Simulation summary

[r²SCAN+rVV10] glassy La2Hf2O7 (remark: a learned potential made the glass): theoretical HOMO-LUMO gap, band tails counted = 4.03 eV
[DD-PBE0] amorphous In-Ga-Zn oxide (In:Ga:Zn = 3:2:1) (remark: a learned potential made the glass; larger cells give narrower gaps): theoretical electronic band gap, tail states included = 3.27 eV
[TASK] amorphous indium-zinc oxide with a cation ratio of In:Zn = 1:1 (remark: a learned potential made the glass; this method's gaps are too narrow, to judge by measurements; larger cells give narrower gaps): theoretical electronic band gap, tail states included = 1.75 eV
[DFT-HSE06] amorphous indium tin zinc oxide with In:Sn:Zn = 3:1:2 (remark: a learned potential made the glass; not checked against measurements; this method's gaps are too narrow, to judge by measurements on In-Ga-Zn oxides; larger cells give narrower gaps): theoretical electronic band gap, tail states included = 2.09 eV
[DFT-HSE06] amorphous aluminum tin zinc oxide with Al:Sn:Zn = 1:2:4 (remark: a learned potential made the glass; not checked against measurements; this method's gaps are too narrow, to judge by measurements on In-Ga-Zn oxides; larger cells give narrower gaps): theoretical electronic band gap, tail states included = 2.68 eV
[DD-PBE0] amorphous indium-hafnium oxide with a cation ratio of In:Hf = 5:1 (remark: a learned potential made the glass; not checked against measurements; larger cells give narrower gaps): theoretical electronic band gap, tail states included = 3.16 eV
[DD-PBE0 on r²SCAN+rVV10 cells] glassy SnO2 (remark: a learned potential made the glass): theoretical HOMO-LUMO gap, band tails counted = 2.80 eV
[G₀W₀@r²SCAN] amorphous indium gallium zinc oxide with In:Ga:Zn = 2:3:1 (remark: a learned potential made the glass; larger cells give narrower gaps): theoretical electronic band gap, tail states included = 3.14 eV
[HISS] amorphous gallium-zinc oxide with a cation ratio of Ga:Zn = 5:1 (remark: a learned potential made the glass; larger cells give narrower gaps): theoretical electronic band gap, tail states included = 4.39 eV
[HSE06 on r²SCAN+rVV10 cells] glassy WO3 (remark: a learned potential made the glass): theoretical HOMO-LUMO gap, band tails counted = 3.70 eV
[DD-RSH-CAM (Thomas-Fermi range)] amorphous In-Al oxide (In:Al = 2:1) (remark: a learned potential made the glass; not checked against measurements; this method's gaps are too wide, to judge by measurements on In-Ga-Zn oxides; larger cells give narrower gaps): theoretical electronic band gap, tail states included = 4.40 eV
[DFT-HSE06] amorphous In-Ga-Zn oxide (In:Ga:Zn = 1:4:1) (remark: a learned potential made the glass; this method's gaps are too narrow, to judge by measurements; larger cells give narrower gaps): theoretical electronic band gap, tail states included = 2.97 eV
[HSE06 on r²SCAN+rVV10 cells] amorphous AlN (remark: a learned potential made the glass): theoretical HOMO-LUMO gap, band tails counted = 3.54 eV
[DD-RSH-CAM (Thomas-Fermi range)] amorphous indium-scandium oxide with a cation ratio of In:Sc = 5:1 (remark: a learned potential made the glass; not checked against measurements; this method's gaps are too wide, to judge by measurements on In-Ga-Zn oxides; larger cells give narrower gaps): theoretical electronic band gap, tail states included = 3.77 eV
[DD-RSH-CAM (Thomas-Fermi range)] amorphous InGaZnO4 of low density (5.24 g/cm³) (remark: a learned potential made the glass; this method's gaps are too wide, to judge by measurements; larger cells give narrower gaps): theoretical electronic band gap, tail states included = 4.56 eV
[TASK] amorphous Ga2O3 (remark: a learned potential made the glass; this method's gaps are too narrow, to judge by measurements; larger cells give narrower gaps): theoretical electronic band gap, tail states included = 3.61 eV
[HSE06 on r²SCAN+rVV10 cells] amorphous SiOₓ with x = 1.5 (remark: the glass is a bond-switching model): theoretical HOMO-LUMO gap, band tails counted = 4.02 eV
[DD-RSH-CAM (Thomas-Fermi range)] amorphous indium gallium zinc oxide with In:Ga:Zn = 2:1:1 (remark: a learned potential made the glass; this method's gaps are too wide, to judge by measurements; larger cells give narrower gaps): theoretical electronic band gap, tail states included = 3.97 eV
[DD-PBE0] amorphous indium gallium tin oxide with In:Ga:Sn = 1:1:1 (remark: a learned potential made the glass; not checked against measurements; larger cells give narrower gaps): theoretical electronic band gap, tail states included = 3.37 eV